BaSr3Ti4O12 (barium strontium titanium oxide) in I4mm by Boltzmann equation in the hybrid HSE06 → ratio of the best direction's lattice thermal conductivity to the worst's at 300 K by the Boltzmann equation in HSE06 1.62, lattice thermal conductivity in its worst direction at 300 K by the Boltzmann equation in HSE06 2.96 W/(m K), mean width of the phonons, as a share of their frequency, at 300 K by the Boltzmann equation in HSE06 5.92 %, mean lattice thermal conductivity in HSE06 at 300 K 4.2 W/(m K)
K2NaNi3H9 in R-3m by r2SCAN → largest atomic moment 0.91 μB, magnetisation 0.00 T, lead of parallel spins over the best other order -123 meV per magnetic atom
K3Sr5ThF17 (potassium strontium thorium fluoride) in Pm by r2SCAN → volume 15.8 Å³/atom
Ge1 Pb1 Sn2 Te4 in Pm, (100) surface by r2SCAN+rVV10 → surface energy 0.26 J/m2
Ge1 Hg1 K2 Te6 Zn2 in C2/c, (10-1) surface by r2SCAN+rVV10 (remark: perhaps lowered by a distortion) → surface energy 0.34 J/m2
Au2SbAsTe2 in P21/c, temperature: 600, bands: hse06, carriers: electrons, doping: 19 by AMSET without the carriers' screening of phonons (r2SCAN's bands fitted to HSE06's, with spin-orbit coupling) → share of polar phonons in the pure crystal's scattering of electrons at 600 K 73 %, rate at which polar phonons scatter electrons in the pure crystal at 600 K 8.1 per ps, conductivity with 10¹⁹ electrons per cm³ at 600 K by AMSET 565 S/cm, Seebeck coefficient with 10¹⁹ electrons per cm³ at 600 K by AMSET -373 μV/K
InRh3S6 (indium rhodium sulfide) in I41/amd by r2SCAN+rVV10 → density 5.29 g/cm³, energy above competing phases 44 meV/atom, cohesive energy 4.49 eV/atom
ThAl3C3 in P63/mmc by r2SCAN → ratio of the second-greatest to the greatest of the three principal plasma energies 1, share of sunlight that a flat surface absorbs 63 %, transmittance of daylight through a film 200 nm thick 0.00 %, plasmonic quality −ε1/ε2 at 555 nm 0.00, reflectance at 555 nm 36 %, contrast of the reflectance between polarisations at 555 nm 18 points
TbCoC2 (terbium cobalt carbide) in Amm2 by r2SCAN → volume 12.0 Å³/atom
Nb-V compound NbV2 in Fd-3m, spin-orbit: if heavy by linear response in r2SCAN → electron-phonon coupling λ in r2SCAN, with any correction for spin-orbit coupling 1.09
KVWO6 (potassium vanadium tungsten oxide) in Pnma by at 0 K, the Pockels tensor → largest clamped Pockels coefficient r 0.00 pm/V, largest clamped n³r over the permittivity along the field 0.00 pm/V, clamped n³r in the best direction 0.0 pm/V
Li3Mo2N4 in R-3m by r2SCAN → shear modulus 105 GPa, Young's modulus 255 GPa
AgMg2AlTe4 (silver magnesium aluminum telluride) in I-4 by HSE06 → calculated band gap 2.47 eV
Mn-Ni-Sn compound Mn3Ni5Sn4 in P-3m1, (0001) surface by r2SCAN → surface energy 0.92 J/m2
Sc7S8 (scandium sulfide) in Fm-3m, spin-orbit: if heavy by anisotropic Eliashberg theory in r2SCAN → superconducting temperature by anisotropic Eliashberg theory in r2SCAN, with any correction for spin-orbit coupling 0.7 K
CdZnInOF5 in Cmm2 by r2SCAN+rVV10 → density 5.61 g/cm³, energy above competing phases 77 meV/atom, cohesive energy 3.86 eV/atom